Computed values

- CoSi2Y (Cmcm), monocrystalline with (110) top facet, current flow along [001], zero surface specularity: r²SCAN + a Boltzmann size-effect model (remark: not checked against measurements; its bulk resistivity comes from a calculation that missed its lab check) square-wire resistivity at 295 K (5 nm wide) 26.2 μΩ cm, square-wire resistivity at 295 K (10 nm wide) 21.1 μΩ cm, square-wire resistivity at 295 K (20 nm wide) 18.3 μΩ cm
- LiRh3 (Imm2), (111) top surface, current along [10-1], single crystal with fully diffuse surfaces: r²SCAN + a Boltzmann size-effect model (remark: not checked against measurements; its bulk resistivity comes from a calculation that missed its lab check) square-wire resistivity at 295 K (5 nm wide) 21.1 μΩ cm, square-wire resistivity at 295 K (10 nm wide) 16.2 μΩ cm, square-wire resistivity at 295 K (20 nm wide) 13.6 μΩ cm
- Ir3Li (Imm2), single-crystalline, specularity parameter p = 0, average over crystal orientations: RPBE + a Boltzmann size-effect model (remark: not checked against measurements; its bulk resistivity comes from a calculation that missed its lab check) square-wire resistivity at 295 K (5 nm wide) 36.8 μΩ cm, square-wire resistivity at 295 K (10 nm wide) 27.5 μΩ cm, square-wire resistivity at 295 K (20 nm wide) 23.0 μΩ cm, square-wire resistivity at 295 K (50 nm wide) 20.4 μΩ cm